Computed values

Within r2SCAN+rVV10, Sn$_2$Rb$_2$Te$_3$ in C2/c is found to have a mass density of 4.78 g/cc, a formation energy ΔE$_{cp}$ relative to the most competing phases of 57 meV/atom and an E$_{coh}$ per atom of 3.00 eV atom⁻¹.